Simulation summary

LAK on r2SCAN geometries gives an In atom (bonded to 6 O; 3.89 Å from the defect) at an O vacancy holding one H (charge +1; as H on metal; the missing O was bonded to 2 In and 2 Zn; nearest metals Zn at 1.9 Å, In at 2.0 Å, In at 2.4 Å, Zn at 2.5 Å and Zn at 3.8 Å) in amorphous InGaZnO4 (remark: such values missed their lab check, which had only other elements; a learned potential made the glass) a ¹¹⁵In NQCC (C_Q) of 279 MHz.

DFT-r2SCAN predicts that an In atom (bonded to 5 O at 2.05 to 2.20 Å) in a-In-Ga-O (cation ratio In:Ga = 1:1) (pristine, quenched model 2) (remark: such values missed their lab check, which had only other elements; a learned potential made the glass) has a ¹¹⁵In NQCC (C_Q) of -144 MHz and an electric field gradient asymmetry parameter of 0.61.

DFT-r2SCAN gives an In atom (bonded to 5 O; 2.57 Å from the defect) at an O vacancy holding one H (charge +1; as H on metal; the missing O was bonded to 2 In and 2 Zn; nearest metals Zn at 1.8 Å, Zn at 2.0 Å, In at 2.3 Å, In at 2.6 Å and Ga at 3.4 Å) in amorphous 2:1:1 indium-gallium-zinc oxide (remark: such values missed their lab check, which had only other elements; a learned potential made the glass) a ¹¹⁵In NQCC (C_Q) of -186 MHz and an electric field gradient asymmetry parameter of 0.61.

HSE06 on r2SCAN geometries predicts that an In atom (with a share of the trapped electrons; neighbours O at 2.17, 2.18, 2.19, 2.49 and 2.53 Å; nearest metal Zn at 2.98 Å; 1.95 Å from the defect) at an O vacancy (charge 0; the missing O was bonded to 2 In and 2 Zn; nearest metals Zn at 1.6 Å, In at 2.0 Å, Zn at 2.1 Å, In at 2.3 Å and Zn at 3.4 Å) in a-In-Zn-O (cation ratio In:Zn = 1:1) (remark: such values missed their lab check, which had only other elements; a learned potential made the glass; it may ionize in a larger cell) has a ¹¹⁵In NQCC (C_Q) of 209 MHz and an electric field gradient asymmetry parameter of 0.24.

HSE06 on r2SCAN geometries gives an In atom (bonded to 5 O; 3.07 Å from the defect) at an O vacancy holding one H (charge +1; as H on metal; the missing O was bonded to 3 In and 1 Ga; nearest metals In at 2.2 Å, In at 2.2 Å, In at 2.3 Å, Ga at 2.4 Å and In at 3.1 Å) in amorphous In-Ga-Zn oxide (In:Ga:Zn = 4:1:1) (remark: such values missed their lab check, which had only other elements; a learned potential made the glass) a ¹¹⁵In NQCC (C_Q) of -83 MHz.

DFT-r2SCAN predicts that an In atom (bonded to 5 O; 2.48 Å from the defect) at interstitial H (charge -1; as a hydroxyl; nearest metals In at 2.5 Å, Zn at 2.5 Å, In at 2.9 Å, Zn at 3.0 Å and In at 3.2 Å) in amorphous 2:2:1 indium-gallium-zinc oxide (remark: such values missed their lab check, which had only other elements; a learned potential made the glass; metals trap two of the electrons, and in HSE06 such forms are almost never as stable as charge +1; includes a lasting rearrangement of the glass) has a ¹¹⁵In NQCC (C_Q) of 315 MHz and an electric field gradient asymmetry parameter of 0.25.

LAK on r2SCAN geometries gives an In atom (bonded to 5 O; 3.38 Å from the defect) at an O vacancy holding one H (charge +1; as H on metal; the missing O was bonded to 2 In, 1 Ga and 1 Zn; nearest metals Zn at 2.0 Å, In at 2.1 Å, Ga at 2.3 Å, In at 2.5 Å and Zn at 3.2 Å) in amorphous 3:1:2 indium-gallium-zinc oxide (remark: such values missed their lab check, which had only other elements; a learned potential made the glass) a ¹¹⁵In NQCC (C_Q) of 111 MHz.

DFT-r2SCAN gives an In atom (with a share of the trapped electrons; neighbours O at 2.09, 2.20, 2.20 and 2.33 Å; nearest metal In at 2.75 Å; 2.15 Å from the defect) at an O vacancy holding one H (charge -1; as H on metal; the missing O was bonded to 3 In; nearest metals In at 1.7 Å, In at 2.1 Å, In at 2.3 Å, Ga at 3.0 Å and Zn at 3.1 Å) in amorphous 4:2:3 indium-gallium-zinc oxide (remark: such values missed their lab check, which had only other elements; a learned potential made the glass; it may ionize in a larger cell; metals trap two of the electrons, and in HSE06 such forms are almost never as stable as charge +1) a ¹¹⁵In NQCC (C_Q) of -212 MHz and an electric field gradient asymmetry parameter of 0.42.

DFT-r2SCAN gives an In atom (bonded to 6 O; 2.89 Å from the defect) at interstitial H (charge -1; as H on metal; nearest metals In at 1.8 Å, In at 1.9 Å, In at 2.8 Å, In at 2.9 Å and In at 3.5 Å) in amorphous In2O3 (remark: such values missed their lab check, which had only other elements; a learned potential made the glass; usually not the lowest form at this charge) a ¹¹⁵In NQCC (C_Q) of 174 MHz and an electric field gradient asymmetry parameter of 0.62.

DFT-r2SCAN gives an In atom (bonded to 6 O; 3.91 Å from the defect) at interstitial H (charge +1; as a hydroxyl; nearest metals In at 2.7 Å, In at 2.8 Å, In at 2.8 Å, In at 3.0 Å and In at 3.0 Å) in a-In-Ga-O (cation ratio In:Ga = 3:1) (remark: such values missed their lab check, which had only other elements; a learned potential made the glass; includes a lasting rearrangement of the glass) a ¹¹⁵In NQCC (C_Q) of -180 MHz and an electric field gradient asymmetry parameter of 0.85.